DFT results

r2SCAN predicts that a neutral Nb vacancy (13-fold site) in triclinic Nb5S2 (P-1, no. 2) (28 atoms/cell) has a density of states within about 0.4 eV of the Fermi energy of 0.652 states/eV per atom.
r2SCAN predicts that a neutral B self-interstitial in hexagonal tungsten tetraboride (WB4) (P6_3/mmc, no. 194) (W-rich environment, 40 atoms per supercell) has a defect formation energy of 4.18 eV.
PBEsol+DMFT predicts that monoclinic AgCoY4(1 0 0) surface (C2/c, no. 15) (thickness t = 4.1 Å) has a max. long-lived d moment (PM state) of 0.149 Bohr magnetons, a largest instantaneous d-shell moment m_inst of 1.385 Bohr magnetons and a m*/m_band of 1.056.
r²SCAN+SOC predicts that Ca2SnSe4 (Pbam) has a conduction-band effective mass of 0.31 m0.